We ran r2SCAN on TaCo5 [Cmmm, #65] and found that its density of states within about 0.2 eV of the Fermi level is 0.624 states/eV per atom, its spin polarisation near the Fermi level is -62.78 % and its largest spin moment on one atom is 1.750 μB.

We ran PBEsol on Pt3PdNi4 [P4mm] and found that its density of states within about 0.2 eV of the Fermi level is 1.498 states/eV per atom, its spin polarisation near the Fermi level is -53.13 % and its largest spin moment on one atom is 0.816 μB.

We ran PBEsol on the (11-20) surface of Cr4AuGeC2 [P-6m2, #187] (film 7.2 angstroms in thickness) and found that its density of states within about 0.2 eV of the Fermi level is 0.892 states/eV per atom, its spin polarisation near the Fermi level is 3.38 % and its largest spin moment on one atom is 1.944 μB.

We ran mBEEF on the (101) surface of TaIr [I41/amd, #141] (film 10.6 angstroms in thickness) and found that its density of states within about 0.2 eV of the Fermi level is 0.774 states/eV per atom.

We ran HISS on the (010) surface of Cu2Ni3Sn2 [Cm] (3.9 Å film) and found that its density of states within about 0.2 eV of the Fermi level is 0.492 states/eV per atom.

We ran r2SCAN on the (0001) surface of TaIr3 [R-3m, #166] (film 11.1 angstroms in thickness) and found that its density of states within about 0.2 eV of the Fermi level is 0.656 states/eV per atom.

When the (010) surface of Sc6SiS5 [C2/m, #12] (film 11.0 angstroms in thickness) is calculated with PBEsol, the density of states within about 0.2 eV of the Fermi level is 0.551 states/eV per atom.

When the (010) surface of Ru3CuAl8 [Immm] (8.3 Å film) is calculated with r2SCAN, the density of states within about 0.2 eV of the Fermi level is 0.276 states/eV per atom.

When LaPdNiGe2 [P4/nmm, #129] is calculated with r2SCAN, the density of states within about 0.2 eV of the Fermi level is 0.562 states/eV per atom.

We ran r2SCAN on a (10-10) thin film of WRu5 (~8 Å thick ({11-20} of the parent hexagonal lattice), outermost Ru replaced by Co) and found that its density of states within about 0.2 eV of the Fermi level is 0.978 states/eV per atom, its spin polarisation near the Fermi level is -26.19 % and its largest spin moment on one atom is 1.983 μB.

We ran r2SCAN on the (10-10) surface of ScAgGe [P-62m] (19.7 Å film) and found that its density of states within about 0.2 eV of the Fermi level is 0.317 states/eV per atom.

When Fe2Co3Ge [P-3m1, #164] is calculated with r2SCAN, the density of states within about 0.2 eV of the Fermi level is 0.351 states/eV per atom, the spin polarisation near the Fermi level is -17.98 % and the largest spin moment on one atom is 3.069 μB.

We ran r2SCAN on the (001) surface of Hf4TaN4 [I4/m, #87] (film 6.8 angstroms in thickness) and found that its density of states within about 0.2 eV of the Fermi level is 0.413 states/eV per atom.

When a (001) thin film of LaAuIn (around 12 Å in thickness, indices relative to the ordered structure's axes) is calculated with HSE06, the density of states within about 0.2 eV of the Fermi level is 0.548 states/eV per atom.

We ran r²SCAN+rVV10 on the (100) surface of TaWMo [Fmm2, #42] (film 7.9 angstroms in thickness) and found that its density of states within about 0.2 eV of the Fermi level is 0.944 states/eV per atom.

We ran LDA on a two-dimensional (2D) nanosheet of RhMnSe4 [P2/m, #10] (2 monolayers) and found that its density of states within about 0.2 eV of the Fermi level is 0.564 states/eV per atom, its spin polarisation near the Fermi level is -5.79 % and its largest spin moment on one atom is 2.871 μB.